First-principles data

compound, symmetry, system, method, remark, ¹¹⁹Sn isotropic hyperfine parameter [MHz], anisotropic part (A∥ − a)/2 of the ¹¹⁹Sn hyperfine interaction [MHz]
rutile stannic oxide, "P4_2/mnm, no. 136", "substitutional rhodium impurity at the tin site, charge +1, spin 1, about D2h symmetry, nucleus: Sn with 6 O at 2.06 to 2.08 Å, 5.87 Å from the atom with the most spin, mean of 4 alike", DD-PBE0 on HSE06 geometries, the isotropic part lacks core polarization, 4.43, -0.37